{"formula": "cobalt arsenide sulfide (CoAsS)", "sg": "Pca21, no. 29", "case": "(001) slab, nonmagnetic calculation", "xc": "DFT-r2SCAN", "remark": "may be polar", "E_surf [J m-2]": 1.22}